Computed values

With r²SCAN+U, we obtain for orthorhombic perovskite USrO3 a mean Bader charge (Sr) of 1.60 e, a mean Bader charge (U) of 2.53 e and a mean Bader charge (O) of -1.38 e.
With DFT (r2SCAN), we obtain for Ba2Mg6ZnIn (R-3m) a volume of 30.0 Å³/atom.
Calculations on In5V2Ti4 (P2/m, no. 10) with DFT (r2SCAN) yield a shear modulus of 55.5 GPa, a Young's modulus of 139 GPa, a Poisson ratio of 0.25, a density of 6.95 g/cm³, a hydrostatic bulk modulus of 94.3 GPa and a universal anisotropy index of 0.49.
Calculations on PtRh2Ba8 (C2/m, no. 12) with r²SCAN+rVV10 yield a volume of 46.3 Å³/atom.
Calculations on NiTeSe4 (C2/m, no. 12) with r²SCAN+rVV10 yield an elastic constant (C46) of -1.2 GPa.
With DFT (r2SCAN), we obtain for TiAgF5 (C2/c, no. 15) a density of 3.93 g/cm³.
With DFT (r2SCAN), we obtain for Hf3RhPd2Ga3 (P-6) a states at the Fermi level per eV per atom of its element (Hf 5d) of 0.32, a states at the Fermi level per eV per atom of its element (Rh 4d) of 0.20, a states at the Fermi level per eV per atom of its element (Pd 4d) of 0.096, a states at the Fermi level per eV per atom of its element (Ga 4s) of 0.014 and a states at the Fermi level per eV per atom of its element (Ga 4p) of 0.13.
Calculations on YMo2Ge2C (P4/mmm) with DFT (r2SCAN) yield a mean interband ε2 from 800 to 2500 nm of 28.